Simulation summary

| Crystal | Symmetry | System | Method | Result |
|---|---|---|---|---|
| TiNb7Al4C4 | P3m1 | Mo substituting for Nb (site 3 of 7), 14.3% Mo | r2SCAN | density of states within about 0.4 eV of the Fermi level 0.374 states/eV per atom |
| MgZn5S5Se | P3m1 | neutral Se-on-S antisite (site 5 of 5), 48-atom cell, from the pure elements | HSE06 | formation energy 0.23 eV |
| Heusler DyAu2In | - | (110) surface, film 4.9 angstroms in thickness | PBEsol | mean distance to the nearest neighbour 2.901 Å; distance between the film's outermost nuclei 2.469 Å; shortest distance between two atoms 2.897 Å |
| CaCu4Zn4 | - | (101) film, thickness: approx. 11 Å, indexing: ordered cell, substitution: Li for outermost Cu | PBEsol | work function 3.32 eV |